Simulation summary

Formula	Symmetry	Case	Functional	Remark	Conduction band minimum below the vacuum level [eV]
MgB₄ (magnesium tetraboride)	Pnma, No. 62	(001)-oriented surface, 7.4 Å slab	DFT-r2SCAN	-	3.64
KLuO2	P63/mmc	(11-20) surface, 6.7 Å film	HISS+SOC	-	0.76
Pb3SnSe2Te2	Cm	(010) surface, 11.0 Å film	DFT-PBEsol	-	4.08
ScYCSe	R3m, No. 160	(11-20)-oriented surface, 7.1 Å slab	DFT-HSE06	-	2.44
ordered Ga₀.₂Al₀.₈N	I4/m, No. 87	(110)-oriented surface, 4.6 Å slab	r2SCAN+D4	-	3.41
Au₂BaGeTe₄	I222, No. 23	(010)-oriented surface, 11.9 Å slab	DFT-PBEsol	-	4.62
Sr4PbS5	I4/mmm	(100) surface, 6.3 Å film	DFT-r2SCAN	-	3.50
SrSbO₂Cl	Cmcm, No. 63	(100)-oriented surface, 5.6 Å slab	vdW-DF2	-	4.63
TlMoOI₄	C2, No. 5	atomically thin sheet, layer count 1	HISS	not the ground state	4.96
ordered LiNbSe₁.₅S₀.₅	P3m1, No. 156	(11-20)-oriented surface, 8.6 Å slab	DFT-HSE06	-	4.24
ordered Cd₀.₂₅Zn₀.₇₅S₀.₅Te₀.₅	P3m1, No. 156	(11-20)-oriented surface, 8.3 Å slab	HISS+SOC	-	3.36
Pb3Sn2SeTe4	I4/mmm	(100) surface, 8.9 Å film	r2SCAN+rVV10	-	3.95
SnHf₂Se₆	-	neutral antisite Se on the Sn sublattice in a sheet, 36 atoms per supercell	DFT-HSE06	-	5.25
Al₃PAs₂	I-4m2, No. 119	(100)-oriented surface, 4.0 Å slab	DFT-PBEsol	-	3.82
ordered TlBr₀.₈I₀.₂	C2/m, No. 12	(100)-oriented surface, 13.5 Å slab	mBEEF	-	2.93
ordered Cd₀.₂₅Zn₀.₇₅S₀.₇₅Se₀.₂₅	Cm, No. 8	(010)-oriented surface, 3.9 Å slab	DFT-PBEsol	-	3.40
CaMgSbI	R-3m	sheet, 2 layers	rVV10	-	3.76
In₂ScN₃	P3m1, No. 156	(11-20)-oriented surface, 5.2 Å slab	DFT-r2SCAN	-	3.74
GaSr₂SbP	P2₁/m, No. 11	(010)-oriented surface, 8.8 Å slab	r2SCAN-L	-	3.05
CdZnS2	-	(110) film, about 10 Å thick ({21-30} on the underlying hexagonal axes), with Se for the outermost S	DFT-HSE06	-	3.77
ordered In₀.₂₅Ga₀.₇₅P₀.₂₅As₀.₇₅	R3m, No. 160	(11-20)-oriented surface, 10.1 Å slab	DFT-PBEsol	-	4.24
ordered Mg₀.₄Hg₀.₂Zn₀.₄Se	R3m, No. 160	(11-20)-oriented surface, 4.1 Å slab	DFT-HSE06	-	3.34
SnPb₂MgSe₄	C2/m, No. 12	(010)-oriented surface, 4.2 Å slab	DFT-HSE06	-	2.85
Cd₂MgSTe₂	P3m1, No. 156	(11-20)-oriented surface, 11.0 Å slab	WC	-	4.10